| formula | space group | theory | formation enthalpy [eV per atom] |
|---|---|---|---|
| FrNiFeF₆ | Imma, orthorhombic | r2SCAN+U | -2.7 |
| Y₂Ni₅Si₄ | Fmmm, orthorhombic | r2SCAN | -0.7 |